DFT results

formula; symmetry; system; theory; result; lab value
AlPdTiAs (100) surface; Pmn2₁; 3.6 Å slab; LDA; DOS near EF (about ±0.2 eV) 0.785 states/eV per atom; -
wurtzite InN (10-10) surface; P6₃mc; 6.2 Å slab; PET-MAD-S 1.6 (machine-learned potential); surface formation energy 1.31 J/m2; -
PtP₂SnSe₆; C2; 2D sheet, number of layers: 2; LDA; VBM depth below vacuum 5.60 eV; -
NaCl-type LiI (001) surface; -; 11.8 Å slab; PBEsol; VBM depth below vacuum 6.04 eV; LiI (Fm-3m): ionisation energy = 7.3 eV (photoemission threshold)